1. (110) stannite copper manganese tin selenide surface, top layer 0.5 Se (out of Cu<sub>2</sub>Se<sub>2</sub>), then MnSnSe<sub>2</sub>, from the bulk band edges: HSE06 ionization potential (IP) 5.7 eV
2. (010) ZnSeO<sub>4</sub>·H<sub>2</sub>O surface (C2/c, monoclinic), top layer a half-occupied layer of Zn, then 2 O, from the bulk band edges: r2SCAN ionization potential (IP) 8.5 eV
3. P<sub>4</sub>RuSi<sub>4</sub> (P1, triclinic), silicon vacancy (V<sub>Si</sub>), Wyckoff position 1a (0.84, 0.97, 0.69): r²SCAN with HSE06 band edges (remark: further charges may be stable) photoluminescence linewidth at 300 K for recombination of a valence-band hole with the defect in charge state -1 0.25 eV
4. CuMgVO4 (Cmcm), point defect Fe_Mg: r²SCAN with HSE06 band edges N<sub>unpaired</sub> (q = +1) 5, N<sub>unpaired</sub> (q = 0) 4, N<sub>unpaired</sub> (q = -1) 3
5. yttrium pentaphosphide (P2<sub>1</sub>/m, monoclinic), oxygen replacing phosphorus (O<sub>P</sub>), Wyckoff position 4f (0.29, 0.53, 0.4): HSE06 trap level E<sub>t</sub> − E<sub>v</sub> (+1/0) 0.67 eV, trap depth E<sub>c</sub> − E<sub>t</sub> (+1/0) 0.04 eV
6. Cu3GeO2(PO4)2 (P21/m), neutral O vacancy, site 4f at 0.11 0.07 0.83, O-rich: r2SCAN formation energy before relaxation 3.84 eV, change in net magnetic moment 0.0 μ_B
7. CaMgSi (Pnma), Mg on Ca's site, in the growth that favours it most: r²SCAN with HSE06 band edges formation energy at the VBM for charge state 0 0.33 eV
8. (100) Ir<sub>2</sub>Tm surface (Fd-3m, cubic), top layer a half-occupied layer of Tm, then 2 Ir: r2SCAN vertical relaxation of surface thulium (negative towards the centre of the slab) -0.24 Å
9. ordered crystalline indium gallium zinc oxide, magnesium hopping between interstitial positions, charge state +2: CCSD(T) embedded in RPA+ (remark: this method missed its lab check) activation energy for migration along [0 1 0] 0.84 eV
10. tetragonal PbTiO3 (P4mm), (100) surface, ending in half a plane of PbO over TiO2: r2SCAN scalar surface stress ½ Tr f (positive if tensile) 1.9 N/m
11. (110) F<sub>8</sub>Mg<sub>2</sub>NiSr surface (Cmmm, orthorhombic), top layer a half-occupied layer of Mg, then F, from the bulk band edges: HSE06 ionization potential (IP) 8.4 eV
12. (101) Fe<sub>7</sub>Ir surface (P4/mmm, tetragonal), top layer a half-occupied layer of Fe, then 2 Fe and FeIr: r2SCAN specific surface energy 2.6 J/m²